| Compound | Symmetry | Case | Method | Theoretical direct gap E<sub>g</sub>,dir [eV] |
|---|---|---|---|---|
| ScGaAlInO6 | R3 | +1.5% uniaxial strain along [0001] | PBEsol | 3.274 |